At the rVV10 level, Se10Sn3Ti2 (C2/m) shows a cell parameter a of 23.47 Å, a b of 3.783 Å, a cell length c of 9.062 Å, a ρ_calc of 5.406 g/cm3, a ⟨dNN⟩ of 2.661 Å and a β (conventional cell) of 108.5 °. At the r2SCAN+rVV10 level, Co3SiTa2 (10-10) (P63/mmc) (4.2 Å thick layer) shows a computed energy band gap of 0.00 eV. At the HSE06 hybrid DFT level, CuHf6Zn5 (001) (Immm) (13.8 Å thick layer) shows a computed energy band gap of 0.00 eV. At the r2SCAN meta-GGA level, CrGaInO6Sc (R3) shows a stiffness matrix element C33 of 297.4 GPa, a stiffness matrix element C44 of 91.45 GPa, a largest on-site spin moment of 2.569 μ_B, an E_mix (ref. ScIn2CrO6 and ScGa2CrO6, both R3) of 4.065 meV atom⁻¹, a Poisson's ratio νH in the Hill approximation of 0.310 and an isotropic aggregate VP of 7.512 km s⁻¹. According to HSE06 hybrid DFT, CuNi (100) (Pnma) (7.0 Å thick layer) (remark: doubtful: it includes the strain energy of another functional's geometry) has a surface energy of 1.29 J/m². According to rev-vdW-DF2, a sheet of rhombohedral chromium(III) chloride (1-layer) has a mh* (harmonic average over directions) of 3.189 m0 and a largest on-site spin moment of 2.843 μ_B. At the r2SCAN+rVV10 level, a sheet of AlOCl (Pca21) (1 layer) shows an ionization potential of 8.47 eV. According to DFT (PBEsol), Al4CoRuSc3 (P-6) has a formation energy from the elements of -0.55 eV/atom. According to mBEEF, a substitutional Re impurity at the Sn site in NiAs-type SnCu (1 in 16) has a density of states within about 0.4 eV of the Fermi energy of 0.403 states/eV per atom. According to DFT-LDA, a neutral cesium monovacancy (V(Cs)) (11-fold site) in Br5CdCs3 (I4/mcm) (36-atom host supercell, chemical potentials taken from the elemental phases) (remark: doubtful: it includes the strain energy of another functional's geometry) has a defect formation enthalpy ΔHf of 4.90 eV. According to r2SCAN meta-GGA, a neutral Li interstitial in Cs4Au2AsBi (Amm2) (32-atom cell) has a maximum host-atom displacement of 0.935 Å. At the HSE06 hybrid DFT level, Ca2Ge3O8 (110) (C2/m) (5.1 Å thick layer) shows an E_vac − E_CBM of 3.17 eV. At the DD-RSH-CAM level, Ag3Bi2CsRb2 (R-3m) shows a computed energy band gap of 1.55 eV. According to DFT (PBEsol), the (10-10) surface of Ti2Ru3Ga (P-3m1) (11.1 Å film) has a surface energy of 2.80 J/m². At the r2SCANh level, lead at the sodium position (Pb(Na)) (site 2 of 2) in ordered Na0.75Li0.25I (Cmmm) (on 1 of 12 sublattice sites) shows a computed largest Eg near the Fermi energy of 3.038 eV, a computed energy gap between occupied and unoccupied states of 1.375 eV, a total spin moment ms of the cell of 1 μ_B and a largest on-site spin moment of 0.468 μ_B. According to DFT-LDA, Cr3W3Pt2 (R32) has a computed energy band gap of 0.00 eV.